Calculated properties

With r2SCAN+rVV10, we obtain for 4H-SiC(000-1) with one H on each top C atom, after adsorbing 1.0 HF per nm² (0.98 nm² surface cell) (remark: a rebuilt layer, which a real surface needn't reach; on the hexagonally stacked one of this polytype's two terraces) a ⟨q_Bader⟩, added H, CN_C = 1 of -0.05 e and a mean H-C bond length for added H bonded to 1 C of 1.087 Å.

Calculations on an O atom (bonded to 2 Si at 1.61 to 1.62 Å with an angle of 155°; 4.1 Å from the defect's centre; 0.3 Å into the amorphous SiO2 from the interface) at a Si vacancy with added 3 H (charge 0; spin moment 1 μB; 3.3 Å into the Si from the interface) in a stack of SiO2/Si(001) stack (structure 3) with HSE06 (remark: one small model of the interface) yield a ground-state O partial charge from intrinsic atomic orbitals of -0.91 e.

Calculations on Ag on Y's site in YAG (Y3Al5O12) (space group Ia-3d) with DD-RSH-CAM (remark: less sure for a partly filled d or f shell; the host's gap may be too wide) yield an E(+/0) - E_VBM of 2.03 eV, an E_CBM - E(+/0) of 6.05 eV, an E(0/-) - E_VBM of 2.47 eV, an E_CBM - E(0/-) of 5.61 eV, an E(-/2-) - E_VBM of 3.74 eV and an E_CBM - E(-/2-) of 4.34 eV.

Calculations on an In atom (neighbours O at 2.11, 2.14, 2.18, 2.20, 2.29 and 2.36 Å; nearest metal Ga at 2.96 Å) in a-InGaZnO (In:Ga:Zn = 3:2:1) (no defects, quench #5) with HSE06 ΔSCF on r2SCAN geometries (remark: not checked against measurements; a learned potential made the glass) yield an In 3d core-level shift (CLS) from the mean In binding energy in the pristine film of 0.07 eV.

Calculations on interstitial Co in zinc-blende GaAs (space group F-43m) (charge +1, 2 unpaired electrons, no free-carrier scattering) with HSE06 (partly with r2SCAN force constants) + T-matrix and Boltzmann transport (remark: the same calculation in r2SCAN missed its lab check on dopants that give free carriers; the defect's scattering is probably a little low; leaves out scattering by the defect's spin or reorientation) yield a 300 K lattice thermal conductivity at a defect density of 1E17 cm-3 of 46.2 W/(m·K), a lattice component of the thermal conductivity at room temperature with 1 × 10¹⁸ defects per cm³ of 46.0 W/(m·K), a κ_ph (T = 300 K, n_def = 1 × 10¹⁹ cm⁻³) of 44.6 W/(m·K), a κ_L at room temperature with 1 × 10²⁰ defects/cm³ of 35.8 W/(m·K) and a phononic thermal conductivity at room temperature with 1 × 10²¹ defects per cubic centimetre of 17.9 W/(m·K).

Calculations on Mn migration by the interstitial mechanism in NiSi2 (space group Fm-3m) with r2SCAN yield a Bader charge on Mn at the saddle point of 0.30 e, a transition-state manganese magnetic moment of 2.75 Bohr magnetons, a V_rel (saddle point) of 15.7 Å^3, a minimum Mn-Si distance at the transition state of 2.22 Å and a minimum Mn-Ni distance at the transition state of 2.38 Å.

Calculations on an O atom (bonded to 4 In; 2.91 Å from the defect) at an O vacancy with one H 2.1 Å away (charge -1; as H on metal; the missing O was bonded to 3 In; the metals nearest to the vacant site are In at 1.6 Å, In at 1.8 Å, In at 2.1 Å, In at 3.6 Å and In at 3.8 Å) in am-In2O3 with r2SCAN (remark: such values missed their lab check; a learned potential made the glass; it may ionize in a larger cell; metals trap two of the electrons, and in HSE06 such forms are almost never as stable as charge +1) yield a ¹⁷O QCC (C_Q) of 2.55 MHz and a quadrupole asymmetry parameter η of 0.62.

Calculations on a substitutional Ge impurity at the Ta site (Ge_Ta) in tantalum nitride (space group No. 189) (lowest-energy inequivalent site) with r2SCAN (remark: not checked against measurements; may not be converged with the cell's size) yield a solution energy of Ge relative to bulk Ge and bulk Ta of 3.90 eV.

Calculations on one impact of a neutral 50 eV Ar atom on hydroxylated α-Al2O3(0001), with 15.3 bridging OH per nm² (incident along the normal, on a line that passes 1.44 Å from H 0.8 Å above the top and 0.95 Å from O at the top, slab at 0 K, depths below the host's highest atom, negative above it) with r2SCAN molecular dynamics (remark: the total energy wasn't well conserved; one trajectory, not a mean) yield a lattice kinetic energy of the slab at time 301 fs of 11.08 eV and a lattice kinetic energy of the slab at time 423.5 fs of 9.15 eV.

Calculations on CH3 adsorbed on Al-terminated θ-CuAl2(001) precovered with 1.1 iPr-amd per nm² (1.83 nm² cell, iPr-amd: N,N'-diisopropylacetamidinate) with r2SCAN+rVV10//rev-vdW-DF2 (remark: the same calculation in rev-vdW-DF2 missed its lab check on clean surfaces; the clean surface's cell may differ in width) yield a change in adsorption energy relative to the clean surface (positive = weaker binding) of -0.04 eV.

Calculations on vacancy-mediated migration of Ag in Ni2Al3 (space group No. 164) (substitutional on the Al site, paired with an Al vacancy, chemical potentials limited by the elemental phases or spontaneous vacancy formation, competing compounds neglected) with PBEsol on r2SCAN geometries (remark: the same calculation in r2SCAN missed its lab check; an upper bound; diffusion in real samples may be far faster) yield a diffusion activation energy at the equilibrium vacancy concentration under Ni-rich conditions of 2.75 eV and a diffusion activation energy at the equilibrium vacancy concentration under Al-rich conditions of 3.79 eV.

Calculations on the gas-phase reaction SiH2Cl2 + CH3SH → SiHCl2SCH3 + H2 with r2SCAN-D4//ωB97X-D3(BJ) yield a Δ_rH(298 K) of -59.9 kJ mol⁻¹.

Calculations on an In atom (bonded to 5 O; to 6 O without the defect; 2.75 Å from the defect) at an O vacancy (charge +2; the missing O was bonded to 4 In; nearest metals In at 2.2 Å, In at 2.4 Å, In at 2.7 Å, In at 2.7 Å and In at 3.3 Å) in amorphous indium-gallium oxide (3:1 In:Ga) with HSE06 on r2SCAN geometries (remark: such values missed their lab check, which had only other elements; a learned potential made the glass; includes a lasting rearrangement of the glass) yield a ¹¹⁵In NQCC (C_Q) of -322 MHz.

With rev-vdW-DF2, we obtain for a stack of α-In2Se3 (fourfold side up), α-In2Se3 (fourfold side down) and α-In2Se3 (fourfold side down) (bottom to top) in AcBbA CaAbC BcCaB stacking (atomic planes listed from the bottom, A/B/C for anions and a/b/c for cations) (remark: not checked against measurements; rough, as the gap is nearly or fully closed; sensitive to the choice of valence shells) an interlayer binding energy per van der Waals gap of 16.26 meV Å⁻².

Calculations on Ru-on-Ru(10-15) thermal ALD (precursor: Ru(ethylbenzene)(1,3-butadiene), reactant: HCOOH) (doses: 10 Pa for 2 s then 100 Pa for 10 s, with 5 s purges, PhEt: ethylbenzene) with a mean-field microkinetic model on rev-vdW-DF2 (worse than guessing on published processes) (remark: this model missed its lab check; every site acts as a step edge in the model; the precursor already loosens a ligand as it lands; the model has no sink for the precursor's carbon, so any that stays limits growth; self-limited growth, with solid C favoured; the cycles swing, perhaps falsely, and their mean is taken) yield a net growth per cycle (GPC) of Ru at 300 °C of 0.83 atoms/nm².

With PBEsol with a finer k-mesh on r2SCAN+rVV10 geometries, we obtain for a shorted capacitor of polar (Pca21) HfO2 (001) between Pd(111) electrodes (8 cation planes thick, fcc Pd strained to fit the film, abrupt single-domain model, polarization counted from cubic fluorite) (remark: the same calculation in r2SCAN+rVV10 missed its lab check; the electrode is strained by up to 5.3%; an electrode reconstructed; includes any change in the interface's bonding) a Δφ_Bn on switching P from pointing toward the electrode to pointing away from it of -0.70 eV.